At the MEAM (force field) level, rhombohedral PtNi$_{3}$(10$\bar{1}$0) (space group #166) (6.0 Å thick) shows a surface energy of 1.76 J/m2.
According to HISS, hexagonal ZrAuCu(11$\bar{2}$0) (space group #187) (13.4 Å thick) (remark: doubtful: it includes the strain energy of another functional's geometry) has a surface energy of 1.98 J/m2.